First-principles data

1. Sc5In2N7 (space group C2/m), C2/m order with 38% unlike pairs: RPBE (remark: doubtful: it includes the strain energy of another functional's geometry) enthalpy of formation -1.1 eV per atom
2. BaCu2PAs (space group I4mm): r2SCAN (remark: doubtful: it includes the strain energy of another functional's geometry) enthalpy of formation -0.6 eV per atom
3. monoclinic Li₂AgAl₃O₆ (space group C2/m): PW91 enthalpy of formation -2.4 eV per atom
4. beta-SiC: PET-OMAD-S (machine-learned potential) (remark: doubtful: it includes the strain energy of another functional's geometry) enthalpy of formation -0.3 eV per atom [measured: formation enthalpy = -65 kJ/mol (β, 298.15 K)]
5. hexagonal TaNb₂C₃ (space group P6̄m2): LDA enthalpy of formation -0.2 eV per atom
6. tetragonal Sr₂RuNbO₆ (space group I4/m): PBE (remark: doubtful: it includes the strain energy of another functional's geometry) enthalpy of formation -2.5 eV per atom
7. orthorhombic EuAg₃Hg₂ (space group Cmmm): SevenNet-0 (machine-learned potential) enthalpy of formation -0.2 eV per atom
8. monoclinic Nb₃MoS₄Se₄ (space group Pm): PET-OMat-S (machine-learned potential) (remark: doubtful: it includes the strain energy of another functional's geometry) enthalpy of formation -0.9 eV per atom
9. trigonal ordered Ga₀.₇₅Al₀.₂₅As₀.₇₅Sb₀.₂₅ (space group P3m1): PBEsol enthalpy of formation -0.2 eV per atom
10. VCuCl2F (space group P2/m): PBEsol enthalpy of formation -1.1 eV per atom
11. cubic AgPd₂Sn (space group F4̄3m): LDA enthalpy of formation -0.3 eV per atom
12. SnSiO4 (space group F-43m): PBEsol enthalpy of formation -2.0 eV per atom
13. tetragonal Ca₂CuSbO₄ (space group P4/mmm): PBE enthalpy of formation -1.7 eV per atom
14. hexagonal SbAgSn₂Al₂ (space group P6̄m2): PBEsol (remark: doubtful: it includes the strain energy of another functional's geometry) enthalpy of formation 0.1 eV per atom
15. rhombohedral Zr₄GeO₁₀ (space group R3̄m): SevenNet-l3i5 (machine-learned potential) enthalpy of formation -2.8 eV per atom
16. rhombohedral ordered GaP₀.₄As₀.₆ (space group R3m): LDA enthalpy of formation -0.3 eV per atom
17. monoclinic ordered In₀.₆Al₀.₂Ga₀.₂Sb (space group Cm): PBEsol enthalpy of formation -0.1 eV per atom
18. monoclinic GeO₂ (space group C2/c): SevenNet-l3i5+D3(BJ) (machine-learned potential) enthalpy of formation -1.6 eV per atom [measured: GeO2 (phase not stated): formation enthalpy = -580 kJ/mol (298 K)]
19. NbW2Si6 (space group C222): PBE (remark: doubtful: it includes the strain energy of another functional's geometry) enthalpy of formation -0.4 eV per atom
20. MoSSe (space group P3m1): SCAN (remark: doubtful: it includes the strain energy of another functional's geometry) enthalpy of formation -0.8 eV per atom
21. trigonal In₂NP (space group P3m1): rev-vdW-DF2 enthalpy of formation 0.1 eV per atom
22. tetragonal PbTiO3 (space group P4mm): WC enthalpy of formation -2.6 eV per atom [measured: formation enthalpy = -1195 kJ/mol (298 K)]
23. monoclinic Cd₃Ga₂SiO₈ (space group Cm): PBE enthalpy of formation -1.5 eV per atom
24. hexagonal TiSiC₂ (space group P6₃mc): PBE enthalpy of formation -0.1 eV per atom